First-principles data

rev-vdW-DF2//r²SCAN+rVV10 gives the reaction [C4H4N]* + MoCl5 → Cl* + [C4H4N]MoCl4 at a full inhibitor layer of pyrrole (bound by pyrrole + OH* → C4H4N* + H2O; 2.7 per nm²) on amorphous Al2O3 with 7.2 OH per nm² (1.11 nm² cell) (remark: not checked against measurements; from a constrained structure, not a true saddle; one patch of a glass that a learned potential made; the slab has a lower form) a transition-state energy relative to the separated reactants of 0.41 eV and an activation barrier relative to the adsorbed state of 1.65 eV.